Simulation summary

BaSrMg4Ag6 [P6/mmm, #191] / rVV10 / density of states within about 0.4 eV of the Fermi level 0.474 states/eV per atom